{"formula": "WCl6", "sg": "R-3", "case": "at 1.5 GPa", "xc": "DD-RSH-CAM", "computed E_g [eV]": 3.21}
{"formula": "Ti2ZrHfS4Se4", "sg": "C2/m", "xc": "HSE06+D3(BJ)", "computed E_g [eV]": 0.30}
{"formula": "Y2Cd3O6", "sg": "R3m", "case": "in the unit cell of Mg3Y2O6", "xc": "r2SCAN meta-GGA", "computed E_g [eV]": 1.21}
{"formula": "TlZr5", "sg": "Amm2", "xc": "DFT (PBEsol)", "computed E_g [eV]": 0.00}
{"formula": "NiPt4Ag3", "sg": "P3m1", "xc": "r2SCAN meta-GGA", "computed E_g [eV]": 0.00}
{"formula": "HgCd2MgTe4", "sg": "P3m1", "case": "P3m1 configuration, 40% heteroatomic pairs", "xc": "HSE06 hybrid DFT", "remark": "doubtful: two programs disagree under PBEsol", "computed E_g [eV]": 1.13}
{"formula": "baddeleyite-type TiO2", "sg": "P21/c", "measured": "TiO2 (phase not stated): band gap = 3.22 eV", "xc": "DD-RSH-CAM", "computed E_g [eV]": 4.78}
{"formula": "Ni2Ca5Sr3S12", "sg": "R32", "case": "(11-20) biaxial strain, ε = -2.4%", "xc": "WC", "computed E_g [eV]": 0.24}
{"formula": "chalcopyrite AgInSe2", "sg": "I-42d", "measured": "band gap = 1.2 eV (chalcopyrite, direct)", "xc": "GW (G₀W₀@HSE06)", "computed E_g [eV]": 0.99}
{"formula": "YLu2Sc3Pd6", "sg": "Immm", "case": "+0.5% uniaxial strain along [001]", "xc": "DFT (PBEsol)", "computed E_g [eV]": 0.00}
{"formula": "Al3CuNiPdZr3", "sg": "P-6", "case": "biaxially strained by +1.5% in the (11-20) plane, cell otherwise fixed", "xc": "r2SCAN+rVV10", "computed E_g [eV]": 0.00}
{"formula": "Li2MgY3S6", "sg": "C2/m", "case": "+2.25% shear strain between [001] and [010]", "xc": "HSE06 hybrid DFT", "computed E_g [eV]": 0.00}